{"compound": "titanium disilicide", "space_group": "Cmcm, #63", "system": "interstitial nitrogen atom (Nᵢ), most favorable position, N surrounded by 3 Si and 2 Ti atoms", "method": "r2SCAN", "shortest N-Si interatomic distance [Å]": 1.75, "shortest N-Ti interatomic distance [Å]": 2.08, "distance from N to the nearest ideal Si lattice site [Å]": 1.58}